DFT results

Tb6Br7 (space group C2/m) by HSE06 (remark: 4f levels left out) -> calculated band gap 0.0 eV
Ba3Ce2PaP6 (space group C2/m) by HSE06 -> calculated band gap 0.0 eV
Ti3CO3 (space group P21/m) by HSE06 -> calculated band gap 0.0 eV
Na2ThTeO6 (space group R-3) by HSE06 -> calculated band gap 5.1 eV
epsilon-Al$_{8}$Fe$_{5}$ by r2SCAN -> calculated band gap 0.0 eV
ZnOsTh$_{2}$ (space group P2$_{1}$/m, no. 11) by r2SCAN -> calculated band gap 0.0 eV
PaNiCaS$_{4}$ (space group P2$_{1}$/m, no. 11) by r2SCAN -> calculated band gap 0.0 eV
V$_{2}$Fe$_{2}$PbO$_{8}$F$_{2}$ (space group C2/m, no. 12) by HSE06 -> calculated band gap 3.1 eV
V$_{2}$PaKO$_{8}$ (space group P$\bar{3}$m1, no. 164) by HSE06 -> calculated band gap 4.7 eV
CsPtUTe3 (space group Cmcm) by HSE06 -> calculated band gap 0.0 eV
MgRbCs$_{2}$Br$_{5}$ (space group Immm, no. 71) by HSE06 -> calculated band gap 4.9 eV
LaSrPSe (space group R3m, no. 160) by r2SCAN+rVV10 -> calculated band gap 1.3 eV
Ga$_{2}$NiTe$_{4}$ (space group P1, no. 1) by HSE06 -> calculated band gap 0.7 eV
V3WS6 (space group P6322) by HSE06 -> calculated band gap 0.6 eV
NiTiP$_{2}$ (space group Pnma, no. 62) by HSE06 -> calculated band gap 0.0 eV
PaLi$_{2}$K$_{2}$S$_{4}$ (space group C2/m, no. 12) by HSE06 -> calculated band gap 2.2 eV